Calculated properties

rutile SnO2 [P42/mnm], Ir on Sn's site, charge +2, spin 1/2, about D2h symmetry by HSE06 hybrid DFT → summed spin population Σρ(Ir) 0.57 electrons, summed spin population Σρ(O) 0.43 electrons, summed spin population Σρ(Sn) 0.00 electrons